According to ωB97M-V//ωB97X-D3(BJ), gaseous Ga(NCO)3 (name: tris(isocyanato)gallium) (remark: not checked against measurements) has an ionization energy without geometry relaxation of 11.46 eV, an adiabatic ionisation energy of 10.80 eV, an E(neutral) − E(anion) with both at the neutral equilibrium geometry of 0.25 eV, an adiabatic electron affinity EA_ad of 2.11 eV and a vertical detachment energy (VDE) of the anion of 3.55 eV.